crystal, space group, system, method, remark, isotropic hyperfine parameter a for zirconium-91 [MHz]
monoclinic zirconia, P21/c, "interstitial oxygen neighboring titanium at the zirconium position (O_i–Ti_Zr), charge -1, spin 1/2, about C1 symmetry, nucleus: Zr with 7 O at 2.06 to 2.28 Å, 3.2 Å from the atom with the most spin", HSE06, this charge is never the stable one; the isotropic part is numerically unsure by about 3 MHz; the isotropic part lacks core polarization, 6.54